Calculated properties

Task: estimate the PBEsol on r2SCAN+rVV10 geometries result for a Wulff-shaped particle of α-PbO2-type (Pbcn) TiO2 (with water at a chemical potential of -1.5 eV from a free molecule's energy at 0 K, from bulk and surface energies alone) (remark: the same calculation in r2SCAN+rVV10 missed its lab check; probably wrong, as the bulk phases come out in the wrong order).
Answer: equivalent sphere diameter above which it is more stable than the rutile (P42/mnm) phase (at that phase's density) 24 nm